Formula, Space group, System, Theory, Remark, Specific surface energy [J m-2]
ZrTiO4, "I-4m2, No. 119", "(100)-oriented surface, 7.8 Å thick", PBE, doubtful: it includes the strain energy of another functional's geometry, 0.55
SnSSe, Imma, "(110) surface, 10.6 Å film", r²SCAN+D3(BJ), doubtful: it includes the strain energy of another functional's geometry, 0.46